We ran DFT-r2SCAN on NiPdAu$_{7}$ (P-31m, #162) and found that its volume per atom is 16.5 Å³ per atom.
We ran TASK on RuPtCuAl$_{6}$ (P4mm, #99) and found that its density of states N(E) averaged over approximately E$_{F}$ ± 0.2 eV is 0.329 states/eV per atom.
When C4H5N3O2 (P1) is calculated with HSE06+D3 (remark: doubtful), the m$_{e}$* is 2.63 mₑ.
We ran HSEsol on Na$_{2}$MnI$_{6}$ (Fm-3m, #225) and found that its magnetic moment is 0.34 μB per atom.